Computed values

SrCaRuH$_{6}$ (No. 216)
functional: PET-MAD-S 1.6+D3(BJ) (machine-learned potential)
bulk elastic modulus: 58 GPa

Sr2AuSb (Fm-3m)
functional: r2SCAN
theoretical smallest direct gap: 1.052 eV

TiPtRu$_{2}$ (No. 123)
functional: r2SCAN
mean atomic volume: 14.3 Å³ per atom

Al$_{3}$InS$_{2}$Se$_{4}$ (No. 1)
functional: PBEsol
static relative permittivity: 11.6